According to DFT-PBEsol, Ti5NbC3 (C2/m, #12) has a magnetization M of 0.0 μ_B/atom.
According to Boltzmann equation in r²SCAN, with Lu's mass set to 27, LuGaO3 (P63cm, #185) (temperature: 300, mass of: Lu, mass: 27.0) has an off-diagonal share of the phonon thermal conductivity at 300 K from r2SCAN Boltzmann transport with one atomic species assigned a different mass of 6.08 %, a Γ_4ph/Γ_total of heat-carrying phonons at 300 K (r2SCAN, BTE, mass of one element changed) of 2.6 %, a Λ50 at 300 K (phonon BTE, r2SCAN, mass of one element changed) of 79.0 nm, a lattice thermal conductivity along the a axis at 300 K from the Boltzmann transport equation in r2SCAN with the atomic mass of one element changed of 15.26 W/(m K), a κL along b at 300 K (r2SCAN, phonon BTE, modified mass for one element) of 15.26 W/(m K) and a r²SCAN Boltzmann transport lattice thermal conductivity κ_lat along c at 300 K with an artificial mass for one element of 16.31 W/(m K).
At the r²SCAN+U level, ilmenite NaBiO3 (R-3) shows a mass density of 6.49 g/cm³ and an energy relative to competing phases of -32 meV/atom. Measurements on it find a density of 6.5 g/cm³ (given as relative density).
According to r²SCAN, at 300 K with vibrations, HfZr4N4 (C2/m, #12) has a mean atomic volume at T = 300 K (r²SCAN, lattice vibrations included) of 13.45 Å^3/atom.
According to DFT-r2SCAN, ScFeAl (Amm2, #38) has a ΔHf of -0.4 eV/atom.
According to DFT-r2SCAN, the (210) Ca6HfS8 surface (Fm-3m, #225) has a γ_surf of 0.8 J m-2.
According to DFT-r2SCAN, ScMoB4 (Pmma, #51) has a magnetization M of 0.0 μ_B/atom.
According to r²SCAN+DMFT at 600 K with a fixed double counting, Lu2Co2Zn (Cmmm, #65) has a resistivity change with the assumed scattering rate scaled by 0.1 of 82 %.
According to a model fitted to full electron-phonon transport (PBEsol, on bands fitted to HSE06's), Al4CON2 (I-42m, #121) has a maximum n-type power factor (direction-averaged, from a model fitted to full matrix elements) of 13 μW/(cm K²).
According to DFT-r2SCAN, TaNb2B2 (P4/mbm) has a cell volume per atom of 13 Å^3/atom.
At the DFT-r2SCAN level, YNi7O12 (Im-3) shows a ΔHf of -1.4 eV/atom.
According to HSEsol, K2HgSnSe4 (I-42m, #121) has a clamped-ion dielectric permittivity ε(∞) of 5.70, a min ω_opt(Γ) of 40 cm-1 and a wavenumber of the highest vibrational mode at the Brillouin zone center with TO–LO splitting of 261 cm-1.
At the DFT-HSE06 level, NaGaSnS4 (I-4) shows a magnetization M of 0.0 μ_B/atom.
At the Boltzmann equation in r²SCAN+U, with Ba's mass set to 19 level, BaNiF4 (Cmc21, #36) (temperature: 300, grain: 20, mass of: Ba, mass: 19.0) shows a mean relative phonon linewidth at 300 K (BTE, r2SCAN+U, one element's mass changed) of 6.41 %, a relative coherence contribution to the lattice thermal conductivity at 300 K (BTE, r2SCAN+U, mass of one element modified) of 25.53 %, a proportion of heat-carrying phonon scattering caused by 4-phonon interactions at 300 K (Peierls-Boltzmann equation, r2SCAN with a Hubbard U correction, one element assigned a different mass) of 19.0 % and a κ-weighted median phonon MFP at 300 K with mass substitution on one element (Boltzmann transport, r2SCAN with Hubbard U) of 17.0 nm.
At the DFT-r2SCAN level, Sr4Zr3O10 (Fmm2, #42) shows a mass density of 5.18 g/cm³, an energy relative to competing phases of 40 meV/atom and a cohesive energy per atom of 6.56 eV/atom.
According to r²SCAN+DMFT at 600 K with a fixed double counting, paramagnetic, with an assumed rate for phonons, Ti5VFe4 (R-3m, #166) (double counting: fixed, bands: r2scan, kelvin: 600) (remark: with mostly assumed scattering) has a DMFT resistivity in the paramagnetic state at 600 K of 92 μΩ cm and a thermopower S (DMFT, PM phase, 600 K) of 36 μV K⁻¹.
At the DFT-HSE06 level, Bi12OsO20 (I23) shows a calculated energy band gap of 1.4 eV.
At the r²SCAN+rVV10 level, Dy4Ni2Hg5 (P2/m, #10) (remark: 4f moments left out) shows a magnetization M of 0.0 μ_B/atom.
At the PBEsol+DMFT at 600 K, paramagnetic level, Mn3WO6 (R-3, #148) (double counting: following, bands: pbesol, kelvin: 600) shows a band gap of the paramagnetic state from DMFT of 2.9 eV, a largest screened local moment along one axis from paramagnetic DMFT of 4.83 Bohr magnetons and a largest single-axis instantaneous local moment from dynamical mean-field theory of 4.85 Bohr magnetons.
At the r²SCAN+rVV10 level, ordered ZnSe0.25S0.75 (R3m, #160) shows a mass density of 4.51 g/cm³, an energy relative to competing phases of 9 meV/atom and a cohesive energy per atom of 3.26 eV/atom.
According to DFT-r2SCAN, Sr2ZnAl (Amm2, #38) has a red-green coordinate a* minus yellow-blue coordinate b* of 16.5.
At the Boltzmann equation in r²SCAN level, rhombohedral NdAl3(BO3)4 shows a wave-like tunneling fraction of the lattice thermal conductivity at 300 K from the Boltzmann transport equation with r2SCAN of 5.81 %, a highest-to-lowest directional ratio of lattice thermal conductivity κl at 300 K obtained by solving the BTE with r2SCAN force constants of 1.08, a lattice contribution to the thermal conductivity along the least conducting axis at 300 K, calculated by solving the BTE with the r²SCAN functional of 9.33 W/(m K), an average phonon broadening relative to mode frequency at 300 K from the BTE with the r2SCAN functional of 1.05 % and a r2SCAN direction-averaged lattice thermal conductivity κL at 300 K of 9.86 W/(m K).
According to DFT-r2SCAN, LaPN2 (C2/c, #15) has a shear modulus of 30 GPa and a Young's modulus E of 80 GPa.
At the DFT-r2SCAN level, Sc3Zr2In3 (P63/mcm, #193) shows a shear modulus of 40 GPa and a Young's modulus E of 102 GPa.